DFT results

r2SCAN run on amorphous InGaZnO4, O atom (bonded to 1 In and 2 Ga; 3.49 Å from the defect) at an O vacancy holding one H (charge -1; as H on metal; the missing O was bonded to 2 Ga and 1 Zn; nearest metals Ga at 1.9 Å, Zn at 2.5 Å, Ga at 2.9 Å, Ga at 3.1 Å and In at 3.6 Å) (remark: not checked against measurements; a learned potential made the glass; metals trap two of the electrons, and in HSE06 such forms are almost never as stable as charge +1; includes a lasting rearrangement of the glass; without the cell's charged background, about 0.2 eV higher per unit of positive charge; with the core hole its sign may differ) finished: O 1s XPS binding energy shift (initial-state approximation) referenced to the mean of all O sites in the defect-free film = -0.26 eV, initial-state O 1s core-level binding energy shift relative to the same atom in the defect-free structure = -0.06 eV